| crystal | space group | case | functional | result |
|---|---|---|---|---|
| Sr7CaAs4 | R3m | on the lattice of Sr7CaP4 | r2SCAN+SOC | density of electronic states g(E) within roughly 0.4 eV on either side of the Fermi level 0.474 states/eV per atom |
| Y4Cu3Ir | Im-3m | - | PBEsol | density of electronic states g(E) within roughly 0.4 eV on either side of the Fermi level 0.670 states/eV per atom; formation energy referenced to the Pm-3m phases of YIr and YCu -29.15 meV per atom |
| Hf3TaV2 | P4mm | - | r2SCAN | density of electronic states g(E) within roughly 0.4 eV on either side of the Fermi level 1.223 states/eV per atom; maximum phonon frequency at Γ (simulation cell) 270.0 cm^-1; formation energy referenced to the P4/nmm phases of Ta2V and Hf2V 57.74 meV per atom |
| AlB2-type HfB2 | P6/mmm | - | M11-L | density of electronic states g(E) within roughly 0.4 eV on either side of the Fermi level 0.103 states/eV per atom |